Calculated properties

[PBEsol on HSE06 geometries] wurtzite ZnO (P63mc), Cu on Zn's site next to In on Zn's site, charge +1, spin 1/2, about C1 symmetry, nucleus: O with 1 Cu at 1.93 Å and 3 Zn at 1.98 to 1.99 Å, 1.93 Å from the atom with the most spin: isotropic ¹⁷O hyperfine constant A_iso = -32.5 MHz, ¹⁷O dipolar hyperfine coupling T (A∥ = a_iso + 2T) = -19.6 MHz, ¹⁷O quadrupolar coupling constant CQ = -2.28 MHz, local spin population from Voronoi analysis = 0.120 electrons
[HSE06 hybrid DFT] beta-Ga2O3, defect pair of a substitutional Zn impurity at the Ga site and a substitutional Fe impurity at the Ga site (Zn_Ga–Fe_Ga), charge 0, spin 2, on the Ga site with 4 O at a mean 1.84 Å and the Ga site with 6 O at a mean 2.00 Å, about C1 symmetry, nucleus: O with 2 Ga at 1.85 to 1.94 Å and 1 Fe at 1.96 Å, 1.96 Å from the atom with the most spin: isotropic ¹⁷O hyperfine constant A_iso = -17.9 MHz, ¹⁷O dipolar hyperfine coupling T (A∥ = a_iso + 2T) = -3.16 MHz, ¹⁷O quadrupolar coupling constant CQ = 4.66 MHz, electric field gradient asymmetry parameter = 0.34, local spin population from Voronoi analysis = 0.146 electrons, integrated s spin density inside the atomic PAW sphere = 0.009 electrons
[HSE06 hybrid DFT] HfZrO4 (Pc), defect pair of interstitial O and a substitutional Si impurity at the Hf site (O_i–Si_Hf), polar orthorhombic phase, Hf and Zr in alternate (001) planes, charge +1, spin 1/2, about C1 symmetry, nucleus: O with 2 Zr at 2.11 to 2.29 Å and 2 Hf at 2.16 to 2.27 Å, 3.51 Å from the atom with the most spin (remark: this charge is never the stable one): isotropic ¹⁷O hyperfine constant A_iso = -6.97 MHz, ¹⁷O dipolar hyperfine coupling T (A∥ = a_iso + 2T) = -4.44 MHz, ¹⁷O quadrupolar coupling constant CQ = -1.45 MHz, electric field gradient asymmetry parameter = 0.41, local spin population from Voronoi analysis = 0.024 electrons, integrated s spin density inside the atomic PAW sphere = 0.001 electrons
[HSE06 hybrid DFT] monoclinic HfO2 (P21/c), S on O's site next to Zr on Hf's site, charge +1, spin 1/2, on the O site with 3 Hf at a mean 2.08 Å, about C1 symmetry, nucleus: O with 3 Hf at 2.16 to 2.27 Å and 1 Zr at 2.23 Å, 2.82 Å from the atom with the most spin (remark: this charge is never the stable one): isotropic ¹⁷O hyperfine constant A_iso = -17.4 MHz, ¹⁷O dipolar hyperfine coupling T (A∥ = a_iso + 2T) = -7.64 MHz, ¹⁷O quadrupolar coupling constant CQ = -0.53 MHz, electric field gradient asymmetry parameter = 0.26, local spin population from Voronoi analysis = 0.050 electrons, integrated s spin density inside the atomic PAW sphere = 0.002 electrons
[HSE06 hybrid DFT] tetragonal GeO2, substitutional Ag impurity at the Ge site (Ag_Ge), charge -1, spin 1, about D2h symmetry, nucleus: O with 2 Ge at 1.82 Å and 1 Ag at 2.04 Å, 2.04 Å from the atom with the most spin, mean of 2 alike: isotropic ¹⁷O hyperfine constant A_iso = -57.9 MHz, ¹⁷O dipolar hyperfine coupling T (A∥ = a_iso + 2T) = -11.7 MHz, ¹⁷O quadrupolar coupling constant CQ = 8.23 MHz, electric field gradient asymmetry parameter = 0.16, local spin population from Voronoi analysis = 0.133 electrons, integrated s spin density inside the atomic PAW sphere = 0.014 electrons
[r²SCAN on HSE06 geometries] antiferrodistortive SrTiO3, substitutional Ru impurity at the Ti site (Ru_Ti), charge +1, spin 3/2, about C1 symmetry, nucleus: O with 1 Ru at 1.90 Å, 1 Ti at 2.09 Å and 2 Sr at 2.72 Å, 1.9 Å from the atom with the most spin (remark: some of the distortion may be the host's own; in a test radical the isotropic part was over 25% off the all-electron value): isotropic ¹⁷O hyperfine constant A_iso = -7.32 MHz, ¹⁷O dipolar hyperfine coupling T (A∥ = a_iso + 2T) = 5.12 MHz
[r²SCAN on HSE06 geometries] monoclinic ZrO2 (P2_1/c), defect pair of a substitutional Y impurity at the Zr site and a substitutional Ti impurity at the Zr site (Y_Zr–Ti_Zr), charge 0, spin 1/2, about C1 symmetry, nucleus: O with 3 Zr at 2.18 to 2.22 Å and 1 O at 2.33 Å, with the most spin (remark: a lower, rearranged state exists; in a test radical the isotropic part was over 25% off the all-electron value): isotropic ¹⁷O hyperfine constant A_iso = -88.0 MHz, ¹⁷O dipolar hyperfine coupling T (A∥ = a_iso + 2T) = -102 MHz
[PBEsol on HSE06 geometries] α-Al2O3 (R-3c), substitutional Na impurity at the Al site (Na_Al), charge 0, spin 1, about C1 symmetry, nucleus: O with 4 Al at 1.87 to 2.03 Å, 2.18 Å from the atom with the most spin: isotropic ¹⁷O hyperfine constant A_iso = -16.2 MHz, ¹⁷O dipolar hyperfine coupling T (A∥ = a_iso + 2T) = -20.2 MHz, ¹⁷O quadrupolar coupling constant CQ = -4.03 MHz, local spin population from Voronoi analysis = 0.251 electrons
[HSE06 hybrid DFT] rutile TiO2 (P4_2/mnm), defect pair of the H interstitial and the H interstitial (H_i–H_i), charge 0, spin 1, about C1 symmetry, nucleus: O with 3 Ti at 1.87 to 2.03 Å, 7.12 Å from the atom with the most spin: isotropic ¹⁷O hyperfine constant A_iso = 3.04 MHz, ¹⁷O dipolar hyperfine coupling T (A∥ = a_iso + 2T) = -1.39 MHz, local spin population from Voronoi analysis = 0.015 electrons, integrated s spin density inside the atomic PAW sphere = -0.001 electrons, site-projected net spin of p character (PAW sphere) = -0.008 electrons
[HSE06 hybrid DFT] hafnon (HfSiO4), substitutional Ti impurity at the Hf site (Ti_Hf), charge +1, spin 1/2, about C1 symmetry, nucleus: O with 1 Si at 1.61 Å, 1 Hf at 2.21 Å and 1 Ti at 2.23 Å, 2.5 Å from the atom with the most spin: isotropic ¹⁷O hyperfine constant A_iso = -5.57 MHz, ¹⁷O dipolar hyperfine coupling T (A∥ = a_iso + 2T) = -9.18 MHz, ¹⁷O quadrupolar coupling constant CQ = 4.46 MHz, electric field gradient asymmetry parameter = 0.23, local spin population from Voronoi analysis = 0.051 electrons, integrated s spin density inside the atomic PAW sphere = 0.001 electrons
[PBEsol on HSE06 geometries] low quartz (SiO2), defect pair of a substitutional Zr impurity at the Si site and a substitutional C impurity at the Si site (Zr_Si–C_Si), charge -1, spin 1/2, about C1 symmetry, nucleus: O with 1 C at 1.38 Å and 1 Si at 1.63 Å, 1.38 Å from the atom with the most spin (remark: a lower, rearranged state exists): isotropic ¹⁷O hyperfine constant A_iso = -14.3 MHz, ¹⁷O dipolar hyperfine coupling T (A∥ = a_iso + 2T) = -17.1 MHz, ¹⁷O quadrupolar coupling constant CQ = -8.02 MHz, local spin population from Voronoi analysis = 0.098 electrons
[HSE06 hybrid DFT] MgO, defect pair of a Mg vacancy and a substitutional Sc impurity at the Mg site (V_Mg–Sc_Mg), charge +1, spin 1, about C2v symmetry, nucleus: O with 6 Mg at 2.07 to 2.13 Å, 2.95 Å from the atom with the most spin, mean of 2 alike (remark: HSE06, which gave the structure, may spread the hole too far): isotropic ¹⁷O hyperfine constant A_iso = -0.97 MHz, ¹⁷O dipolar hyperfine coupling T (A∥ = a_iso + 2T) = -2.48 MHz, ¹⁷O quadrupolar coupling constant CQ = -0.71 MHz, electric field gradient asymmetry parameter = 0.57, local spin population from Voronoi analysis = 0.027 electrons, site-projected net spin of p character (PAW sphere) = 0.025 electrons
[r²SCAN on HSE06 geometries] cubic Y2O3, yttrium–oxygen divacancy (V_Y–V_O), charge 0, spin 1/2, on the Y site with 6 O at a mean 2.28 Å, about C1 symmetry, nucleus: O with 3 Y at 2.28 to 2.39 Å, with the most spin (remark: this charge is never the stable one; in a test radical the isotropic part was over 25% off the all-electron value): isotropic ¹⁷O hyperfine constant A_iso = -87.7 MHz, ¹⁷O dipolar hyperfine coupling T (A∥ = a_iso + 2T) = -116 MHz
[r²SCAN on HSE06 geometries] zircon (ZrSiO4), O vacancy (V_O), charge +1, spin 1/2, about Cs symmetry, nucleus: O with 1 Si at 1.61 Å and 2 Zr at 2.15 to 2.30 Å, 1.61 Å from the atom with the most spin, mean of 2 alike (remark: this charge is never the stable one; in a test radical the isotropic part was over 25% off the all-electron value): isotropic ¹⁷O hyperfine constant A_iso = -31.6 MHz, ¹⁷O dipolar hyperfine coupling T (A∥ = a_iso + 2T) = -9.34 MHz
[r²SCAN on HSE06 geometries] InGaZnO4 (P2/m), defect pair of a Zn antisite on the Ga site and a substitutional W impurity at the In site (Zn_Ga–W_In), Ga and Zn ordered in rows, charge 0, spin 1, on the In site with 6 O at a mean 2.19 Å, about Cs symmetry, nucleus: O with 1 W at 2.03 Å, 1 Zn at 2.05 Å and 2 In at 2.19 to 2.24 Å, 2.03 Å from the atom with the most spin, mean of 2 alike (remark: sensitive to the k-mesh; in a test radical the isotropic part was over 25% off the all-electron value): isotropic ¹⁷O hyperfine constant A_iso = -4.98 MHz, ¹⁷O dipolar hyperfine coupling T (A∥ = a_iso + 2T) = -2.47 MHz
[HSE06 hybrid DFT] rutile SnO2, substitutional Ni impurity at the Sn site (Ni_Sn), charge +1, spin 1/2, about C2v symmetry, nucleus: O with 1 Ni at 1.91 Å and 2 Sn at 2.09 to 2.11 Å, 2.66 Å from the atom with the most spin, mean of 4 alike: isotropic ¹⁷O hyperfine constant A_iso = -2.84 MHz, ¹⁷O dipolar hyperfine coupling T (A∥ = a_iso + 2T) = -4.94 MHz, ¹⁷O quadrupolar coupling constant CQ = 8.89 MHz, electric field gradient asymmetry parameter = 0.79, local spin population from Voronoi analysis = 0.022 electrons, integrated s spin density inside the atomic PAW sphere = 0.001 electrons